Q: What does r2SCAN give for a pair made of a F dopant on an O site and a Sc dopant on a Hf site in monoclinic HfO₂ (#14) (charge state 0, at the O site coordinated by 3 Hf at 2.04–2.14 Å) (remark: such values missed their lab check)?
A: The initial-state ΔEB(O 1s) w.r.t. perfect crystal (avg. of 2 atoms at r = 2.2 Å from defect center, lower-valued of 2 site types at this r) is -0.20 eV, the initial-state chemical shift of the oxygen 1s binding energy, referenced to the perfect lattice, for the atom with the higher value of 2 distinct kinds lying 2.2 Å from the centre of the defect is -0.08 eV, the O 1s XPS binding energy shift from the pristine host (initial-state approximation, one atom 2.6 Å away from the defect center) is -0.25 eV, the O 1s XPS binding energy shift from the pristine host (initial-state approximation, one atom 2.8 Å away from the defect center) is -0.21 eV, the initial-state O 1s core-level binding-energy shift relative to the perfect crystal (single atom 3.2 Å from the defect center, lower value of the 2 inequivalent sites at that distance) is -0.05 eV and the initial-state chemical shift of the oxygen 1s binding energy, referenced to the perfect lattice, for the atom with the higher value of 2 distinct kinds lying 3.2 Å from the centre of the defect is 0.06 eV.

Q: What does rev-vdW-DF2 give for diffusion of the interstitial H along the coincidence interface of Pnma NiSi(010) with two sheets of graphene (4:21 interface supercell, layers twisted by 12.6°, graphene lattice strained 2.4% and 1%) (remark: the same calculation in r2SCAN missed its lab check; an idealized interface)?
A: The migration energy along [100] is 0.74 eV, the migration energy along [001̄] is 0.74 eV, the lowest activation energy for migration along the boundary minus that in the bulk is 0.49 eV and the migration barrier in the easiest direction minus the bulk's, plus the segregation energy is -0.98 eV.

Task: estimate the r²SCAN+rVV10 result for a gain peak (mostly the antisymmetric deformation of CH3 bonded to three Mo) in the infrared difference spectrum (after less before, reacting groups only, field normal to the surface, 20 cm-1 line width) of the step AlMe2(OiPr) → AlMe(OiPr)* + Me* on uncovered (110) face of molybdenum (cell area 1.1 nm²) (remark: such values missed their lab check in r2SCAN+rVV10; the product may have lower forms).
Answer: harmonic frequency 1294 cm⁻¹

Q: What does r2SCAN give for a F interstitial in cubic HfC (#225) (F on the C site with the host atom pushed off it, p(F₂) = 1 bar, assuming no compound formation) (remark: not checked against measurements)?
A: The common logarithm of the equilibrium F-to-host atom ratio in solid solution at 100 °C is -5.3, the common logarithm of the equilibrium F-to-host atom ratio in solid solution at 400 °C is -4.3 and the common logarithm of the equilibrium F-to-host atom ratio in solid solution at 800 °C is -3.8.

Q: What does r²SCAN ΔSCF on r²SCAN+rVV10 geometries give for an O atom (bonded to H and C) of intact adsorbed HCOOH on pristine In₀.₅Ga₀.₅As (110) facet (at a coverage of 0.69/nm²) (remark: its lab check passed, but had no case like this; the alloy is an ordered stand-in; less sure, as electrons probably drifted into a level that the hole pulls down)?
A: The O 1s binding energy (referenced to the vacuum level of the adsorbate-free surface, calibrated to one measured line) is 538.96 eV.

Q: What does ωB97X-D3(BJ) give for the pre-reaction complex of the gas-phase protolysis Rh(CH₃O)₂Cl + CH₃OH → Rh(CH₃O)₃ + HCl (S = 0)?
A: The r_H–Cl (bond formed during the reaction) is 3.53 Å and the Mayer bond index of the H-Cl bond that the reaction creates is 0.00.

Q: What does r²SCAN-D4//ωB97X-D3(BJ) give for gaseous Co(NH2)(cod) (name: amido(1,5-cyclooctadiene)cobalt) (remark: the singlet is spin-contaminated, so the true gap may differ much)?
A: The E(singlet) − E(triplet) is 0.21 eV.

Q: What does HSE06 ΔSCF on r²SCAN+rVV10 geometries give for a surface O atom (bonded to 2 La, and to Ta of the adsorbate; 0.2 Å below the adsorbate-free surface's top heavy atom) beside the adsorbed product of the step O-Ta(NtBu)(NEt2)2* + H2O → O-Ta(NtBu)(NEt2)(OH)* + HNEt2 (earlier: Ta(NtBu)(NEt2)3 binds at O-H and loses NEt2 as HNEt2) on hydroxylated h-La₂O₃(0001) with 10.0 OH nm⁻² (at a coverage of 0.83/nm²) (remark: its lab check passed, but had no case like this; one of several forms of this termination; the surface is metastable, as it has a lower form; the product may have lower forms; a little less sure, as it converged slowly)?
A: The O 1s binding energy (referenced to the vacuum level of the adsorbate-free surface, calibrated to one measured line) is 532.97 eV.